Compound & Symmetry & Case & Method & Calculated highest occupied to lowest unoccupied eigenvalue gap [eV] & Total spin moment m_s of the cell [Bohr magnetons] & Largest atomic spin magnetic moment [Bohr magnetons] \\
\hline
BiO₂ (bismuth dioxide) & P-1 & substitutional iridium on the bismuth site (6-fold site), substituted fraction x = 1/12 & CAM-B3LYP & 3.675 & 2 & 1.069 \\